With GGA-PBE, we obtain for VMnB2 [Amm2, No. 38] a net magnetization of 0.39 μB per atom.

Calculations on Cu4GaNbO8 [I-4m2] with r²SCAN yield a net magnetization of 0.29 μB per atom.

Calculations on Fe3Li3Se4 [Cm, No. 8] (constrained to the Fe3Cu3Se4 lattice) with GGA-PBE yield a net magnetization of 0.84 μB per atom.

With r²SCAN, we obtain for LiVAs2O7 [P2_1, No. 4] a net magnetization of 0.18 μB per atom.

With GGA-PBE, we obtain for Co9Rh [Amm2, No. 38] a net magnetization of 1.56 μB per atom.

Calculations on VSnS2Se2 [P3m1, No. 156] (constrained to the NbSnS2Se2 lattice) with GGA-PBE yield a net magnetization of 0.18 μB per atom.

Calculations on B20 manganese silicide with DFT-LDA yield a net magnetization of 0.50 μB per atom. In experiments on MnSi (P213), the saturation moment per atom is 0.2 μB (magnetization measurement).

With revTPSS, we obtain for Mn2STe [R3m] (+0.75% shear strain between [0001] and [11-20]) a net magnetization of 2.46 μB per atom.